DFT results

At the rev-vdW-DF2 level, Ru2CuZn (P4mm, No. 99) shows a formation enthalpy of 0.02 eV/atom. According to HSE06, LiRuBi2O6 (R3, No. 146) (remark: not the ground state) has a formation enthalpy of -1.21 eV/atom. According to PBEsol, V5Pt (Cmmm, No. 65) has a formation enthalpy of -0.27 eV/atom. According to r2SCAN+rVV10, TaNiCoCu3 (R3m, No. 160) has a formation enthalpy of 0.09 eV/atom. According to r2SCAN+SOC, Ta2NbVN4 (Pmm2, No. 25) has a formation enthalpy of -1.29 eV/atom. At the r²SCAN level, Sr3PbSe4 (Pmmm, No. 47) shows a formation enthalpy of -1.95 eV/atom. At the PET-MAD-S 1.6 (machine-learned potential) level, CaCdGe (P4/nmm, No. 129) shows a formation enthalpy of -0.52 eV/atom. At the PET-OMat-S (machine-learned potential) level, MnFe2ZnN (P4/mmm) shows a formation enthalpy of -0.19 eV/atom. According to RPA@r2SCAN, Cs2RbIrH6 (Fm-3m, No. 225) has a formation enthalpy of -0.38 eV/atom. At the MACE-MPA-0 (machine-learned potential) level, Li2GaBTe4 (I-4, No. 82) shows a formation enthalpy of -0.40 eV/atom. According to revTPSS, Ta2VC3 (P-3m1, No. 164) has a formation enthalpy of -0.65 eV/atom. According to LDA, VGeS4 (I41md, No. 109) (remark: doubtful: it includes the strain energy of another functional's geometry) has a formation enthalpy of -0.55 eV/atom. According to BEEF-vdW, Ag2SnSeTe2 (Cmc21, No. 36) (remark: doubtful: it includes the strain energy of another functional's geometry) has a formation enthalpy of -0.14 eV/atom. At the vdW-DF-cx level, TiPd2In (P4/mmm) shows a formation enthalpy of -0.58 eV/atom. At the MACE-MPA-0 (machine-learned potential) level, PtCu6Zn (P4/mmm, No. 123) shows a formation enthalpy of -0.10 eV/atom. According to HSE06, BaSrPBr (R3m) has a formation enthalpy of -1.73 eV/atom.